Calculated properties

We ran HSE06 on r2SCAN geometries on an O atom (bonded to 1 Ga and 3 Zn; 3.10 Å from the defect) at an O vacancy (charge +2; the missing O was bonded to 1 In, 1 Ga and 1 Zn; nearest metals Zn at 2.4 Å, In at 2.5 Å, Ga at 2.7 Å, Zn at 3.0 Å and In at 3.2 Å) in a-InGaZnO₄ at a low density of 5.53 g/cm³ (remark: such values missed their lab check; a learned potential made the glass) and found that its quadrupole coupling C_Q of ¹⁷O is -2.52 MHz.